Calculated properties

crystal  space group  method  volume per atom [Å3/atom]
Ba₃CaZn₂N₄  Amm2  PBE  21.5